{"formula": "SrBiF7", "sg": "P21", "xc": "DFT-r2SCAN", "density [g/cm³]": 4.61, "energy above competing phases [meV/atom]": -49, "cohesive energy [eV/atom]": 3.89}
{"formula": "Cs3KAg4", "sg": "Pm-3m", "xc": "DFT-PBE", "volume [Å³ per atom]": 54.7}
{"formula": "defect wurtzite C2HN3", "xc": "DFT-r2SCAN", "formation energy [eV per atom]": 0.25}
{"formula": "P2O2F4", "sg": "P2_1", "xc": "PBE+D3", "formation energy [eV per atom]": -2.24}